We ran r2SCAN meta-GGA on Hf2Se3 (C2/m) and found that its atomic volume is 22.5 Å3/atom.